B3PW91 predicts that Mg2 O4 Sn1 [Imma, No. 74] has a calculated band gap of 3.6 eV.
HSE06 hybrid DFT gives Br6 Cs1 In2 Y1 [R3, No. 146] a formation energy of -1.6 eV/atom.